Simulation summary

NiAu4 (I4/mmm) / LDA (remark: doubtful: it includes the strain energy of another functional's geometry) / formation energy per atom 0.06 eV/atom